Calculated properties

According to hybrid DFT (HSE06), Pb3CdTe4 (space group Amm2) (remark: doubtful: it includes the strain energy of another functional's geometry) has a formation energy per atom of -0.4 eV/atom. According to DFT (PBEsol), trigonal Ca3STe2 (space group P-3m1, trigonal) has a formation energy per atom of -1.8 eV/atom. According to HSE12, trigonal intermetallic Rh5PtNi4 (space group P3m1, trigonal) (-3.6% uniaxial deformation along [0001], cell otherwise fixed) (remark: doubtful: the cells may be in different spin or electronic states, so their differences needn't come from the stated change) has a density of electronic states g(E) within roughly 0.2 eV on either side of the Fermi level of 0.304 states/eV per atom, a spin polarisation in the vicinity of the Fermi level of -13.92 % and a largest local magnetic moment (spin contribution) of 1.504 Bohr magnetons. According to HSE03, rhombohedral BSe (space group R-3m, rhombohedral) (at 2 gigapascals) has a conduction-band effective mass of 0.32 m0.